- Sc2InN3 in Immm, +2.25% shear strain between [100] and [010]: DFT (PBEsol) lowest optical phonon at the zone centre (negative if imaginary) 134.6 cm⁻¹
- Pb2SnTiO6 in Pmm2: SevenNet-0 (machine-learned potential) lowest optical phonon at the zone centre (negative if imaginary) -27.24 cm⁻¹
- In2AlAs2Sb in P3m1: DFT (PBE) lowest optical phonon at the zone centre (negative if imaginary) 27.78 cm⁻¹
- PbLa2 in P63/mmc, #194: PET-OMat-S (machine-learned potential) lowest optical phonon at the zone centre (negative if imaginary) 50.86 cm⁻¹
- PdPt3 in Pmmm: PET-OMat-S (machine-learned potential) lowest optical phonon at the zone centre (negative if imaginary) 70.70 cm⁻¹
- ZnMgSe2 in P3m1, #156: PBEsol+U lowest optical phonon at the zone centre (negative if imaginary) 50.87 cm⁻¹, mean electronic relative permittivity 5.898, long-wavelength refractive index (mean over directions) 2.429
- Li2O in Pn-3m: PET-OMAD-S (machine-learned potential) lowest optical phonon at the zone centre (negative if imaginary) -85.18 cm⁻¹
- L12 Pt3Ni in Pm-3m: PET-OMat-S (machine-learned potential) (remark: not the ground state) lowest optical phonon at the zone centre (negative if imaginary) 110.4 cm⁻¹